## orthorhombic Ba2SiO4 (Pnma)
MN15 results
calculated widest gap near the Fermi level: 7.996 eV
calculated gap between filled and empty levels: 7.996 eV